{"compound": "PtPd7W", "space_group": "Imm2", "method": "PET-OMAD-S (machine-learned potential)", "speed of sound (shear waves, polycrystal) [km s⁻¹]": 2.337, "Debye temperature from elastic constants [K]": 320.0}
{"compound": "Ca2ScPt4Si3", "space_group": "C222", "system": "neutral Si-on-Pt antisite (site 2 of 3), 30-atom cell", "method": "r²SCAN-L", "DOS within ~0.4 eV of E_F [states/eV per atom]": 0.515}